{"formula": "InVO4", "sg": "Cmcm", "case": "temperature: 800", "xc": "PET-MAD corrected by r²SCAN, by classical dynamics", "mean linear thermal expansion from 300 to 800 K [10⁻⁶/K]": 7.9}